Calculated properties

We ran DFT-r2SCAN on Hf1 Ni4 Pd1 (F-43m) and found that its Hf 5d partial density of states at the Fermi level per eV per Hf atom is 0.57, its Ni 3d partial density of states at the Fermi level per eV per Ni atom is 0.81 and its Pd 4d partial density of states at the Fermi level per eV per Pd atom is 0.37. We ran DFT-r2SCAN on Y4AgS2 (Cmcm) and found that its Y 4d partial density of states at the Fermi level per eV per Y atom is 0.66, its Ag 4d partial density of states at the Fermi level per eV per Ag atom is 0.052 and its S 3p partial density of states at the Fermi level per eV per S atom is 0.052. When Y3Mg2RuIr2Zn (Amm2) is calculated with DFT-r2SCAN, the Y 4d partial density of states at the Fermi level per eV per Y atom is 0.31, the Ru 4d partial density of states at the Fermi level per eV per Ru atom is 0.49, the Ir 5d partial density of states at the Fermi level per eV per Ir atom is 0.17 and the Zn 3d partial density of states at the Fermi level per eV per Zn atom is 0.010. We ran DFT-r2SCAN on In3 Tl1 Y4 (P4/mmm) and found that its Y 4d partial density of states at the Fermi level per eV per Y atom is 0.74, its Tl 6s partial density of states at the Fermi level per eV per Tl atom is 0.073, its Tl 6p partial density of states at the Fermi level per eV per Tl atom is 0.27, its In 5s partial density of states at the Fermi level per eV per In atom is 0.056 and its In 5p partial density of states at the Fermi level per eV per In atom is 0.20.